compound; symmetry; system; method; lowest zone-centre optic mode frequency (negative when imaginary) [cm⁻¹]
Sn3SeTe2; #164; ε_biax = -1.5% in the (0001) plane; PBE; -52.95